First-principles data

Task: estimate the r2SCAN+rVV10 result for a surface O atom (bonded to 3 Mo, and to Si of the adsorbate; 0.3 Å above the adsorbate-free surface's top heavy atom) beside the adsorbed product of the step SiMe3(NMe2) → SiMe3* + NMe2* on Mo(110) surface with a 1/2 ML (2×1) oxygen overlayer in threefold sites (adsorbate coverage of 0.89 per nm²) (remark: the product may have lower forms).
Answer: O-Mo bond length (min) 2.12 Å, longest O-Mo bond distance 2.31 Å and oxygen–silicon bond distance to the adsorbate 1.71 Å